Computed values

FePtCu(010) surface [Imm2, no. 44], 9.1 Å film; DFT (r2SCAN); mean nearest-neighbour distance: 2.573 Å; film thickness t from the outermost nuclear positions: 7.254 Å; shortest interatomic distance: 2.532 Å